Calculated properties

| Compound | Symmetry | Case | Method | Remark | Result |
|---|---|---|---|---|---|
| C | Fd-3m | N on C's site next to Si on C's site, charge 0, spin 1/2, about Cs symmetry, nucleus: C with 4 C at 1.53 to 1.55 Å, 2.34 Å from the atom with the most spin, mean of 2 alike | DD-PBE0 on HSE06 geometries | - | isotropic ¹³C hyperfine coupling a 38.2 MHz; axial ¹³C hyperfine coupling b (A∥ = a + 2b) 3.28 MHz; net spin on the atom (in its Voronoi cell) 0.031 electrons |
| 4H-SiC | - | Rh(i), 4H polytype, charge +1, spin 1, about C3v symmetry, nucleus: C with 4 Si at 1.85 to 2.04 Å and 1 Rh at 2.19 Å, 2.19 Å from the atom with the most spin, mean of 3 alike | HSE06 hybrid DFT | the ground state is unsure | isotropic ¹³C hyperfine coupling a 15.5 MHz; axial ¹³C hyperfine coupling b (A∥ = a + 2b) 2.88 MHz; net spin on the atom (in its Voronoi cell) 0.043 electrons; net s spin on the atom (in its PAW sphere) 0.005 electrons; net p spin on the atom (in its PAW sphere) 0.017 electrons |